First-principles data

Task: estimate the hybrid DFT (HSE06) result for a substitutional Pt impurity at the Si site in 4H-silicon carbide (4H polytype, charge -1, spin 3/2, on the hexagonal site of Si, about C3v symmetry, nucleus: Si with 4 C at 1.87 to 1.89 Å, 6.19 Å from the atom with the most spin, mean of 3 alike) (remark: the isotropic part lacks core polarization).
Answer: weakest principal silicon-29 hyperfine coupling -2.15 MHz, middle principal silicon-29 HFC value by magnitude -2.17 MHz and largest-magnitude principal value of the ²⁹Si hyperfine tensor -2.69 MHz

Task: estimate the hybrid DFT (HSE06) result for Te on Si's site next to Te on Si's site in diamond cubic Si (Fd-3m) (charge +1, spin 1/2, about C3v symmetry, nucleus: Si with 4 Si at 2.34 to 2.36 Å, 5.75 Å from the atom with the most spin, mean of 3 alike) (remark: probably depends on the cell's size; the isotropic part lacks core polarization).
Answer: weakest principal silicon-29 hyperfine coupling -17.4 MHz, middle principal silicon-29 HFC value by magnitude -17.6 MHz and largest-magnitude principal value of the ²⁹Si hyperfine tensor -18.5 MHz